Computed values

Compound & Space group & Functional & Remark & Total-energy difference E − E_P21 [meV/atom] \\
\hline
YAgSSe & R-3m & LDA & doubtful: it includes the strain energy of another functional's geometry & 40.02 \\